Simulation summary

wurtzite GaN (P63mc), vacancy of N, charge 0, spin 1/2, about Cs symmetry, nucleus: Ga with 3 N at 1.95 to 2.00 Å, 3.16 Å from the atom with the most spin, mean of 2 alike; HSE06 (remark: the isotropic part lacks core polarization); isotropic hyperfine parameter a(⁶⁹Ga): 711 MHz; dipolar hyperfine coupling T(⁶⁹Ga) (A∥ = A$_{iso}$ + 2T): 31.9 MHz
beta-Ga2O3 (C2/m), Al on Ga's site next to a vacancy of Ga, charge -1, spin 1, on the Ga site with 4 O at a mean 1.84 Å and the Ga site with 4 O at a mean 1.84 Å, about C2h symmetry, nucleus: Ga with 6 O at 1.92 to 2.09 Å, 1.97 Å from the atom with the most spin, mean of 4 alike; HSE06 (remark: the isotropic part lacks core polarization); isotropic hyperfine parameter a(⁶⁹Ga): -43.3 MHz; dipolar hyperfine coupling T(⁶⁹Ga) (A∥ = A$_{iso}$ + 2T): -0.21 MHz
monoclinic InGaZnO$_4$ (P2/m), defect pair of an O self-interstitial and a H interstitial (O$_{\mathrm{i}}$–H$_{\mathrm{i}}$), Ga and Zn ordered in rows, charge 0, spin 1/2, about C1 symmetry, nucleus: Ga with 5 O at 1.84 to 2.17 Å, 3.58 Å from the atom with the most spin; HSE06 (remark: this charge is never the stable one; the isotropic part lacks core polarization); isotropic hyperfine parameter a(⁶⁹Ga): -19.4 MHz; dipolar hyperfine coupling T(⁶⁹Ga) (A∥ = A$_{iso}$ + 2T): 2.14 MHz
GaAs, defect pair of a H interstitial and an As vacancy (H$_{\mathrm{i}}$–V$_{\mathrm{As}}$), charge -1, spin 1/2, about C1 symmetry, nucleus: Ga with 1 H at 1.58 Å and 3 As at 2.44 to 2.47 Å, 3.92 Å from the atom with the most spin; DD-PBE0 on HSE06 geometries (remark: this charge is never the stable one; the isotropic part lacks core polarization); isotropic hyperfine parameter a(⁶⁹Ga): 114 MHz; dipolar hyperfine coupling T(⁶⁹Ga) (A∥ = A$_{iso}$ + 2T): 7.18 MHz